Computed values

Crystal & Symmetry & Functional & Result \\
\hline
Cl$_{6}$Rb$_{2}$SbTl & P2$_{1}$/c, No. 14 & r2SCAN+rVV10 & Sb 5s-band center vs. VBM (occupied states) -7.76 eV; per-atom electron population of the occupied Sb(5p) states 1.9; per-atom electron population of the occupied Cl(3p) states 5.5; Cl 3p-band center vs. VBM (occupied states) -2.96 eV \\
potassium thallium osmium chloride (KTl$_{2}$OsCl$_{8}$) & P2/m, No. 10 & r2SCAN+rVV10 & Os 5d-band center vs. VBM (occupied states) -4.15 eV; per-atom electron population of the occupied Cl(3p) states 5.4; Cl 3p-band center vs. VBM (occupied states) -2.87 eV \\
gold gallium sulfide (AuGaS$_{2}$) & Pc, No. 7 & r²SCAN & S 3p-band center vs. VBM (occupied states) -3.68 eV \\
thallium cobalt tin chloride (TlCo$_{2}$SnCl$_{8}$) & R$\bar{3}$, No. 148 & r2SCAN+U+rVV10 & Sn 5s-band center vs. VBM (occupied states) -6.23 eV; per-atom electron population of the occupied Sn(5p) states 1.6; per-atom electron population of the occupied Cl(3p) states 5.5; Cl 3p-band center vs. VBM (occupied states) -3.28 eV \\